Computed values

A neutral Zn vacancy in Zn2SSe (P-4m2) (32-atom cell) was studied in PBE, where its mean outward shift of the defect site's first shell of neighbours equals -0.074 Å and its largest shift of a host atom equals 0.159 Å.
A neutral Ti vacancy defect in TiN (I4/mmm, no. 139) ((001)-oriented, in-plane biaxial strain of -4.5%, supercell size 32 atoms) was studied in LDA, where its mean outward shift of the defect site's first shell of neighbours equals 0.009 Å and its largest shift of a host atom equals 0.069 Å.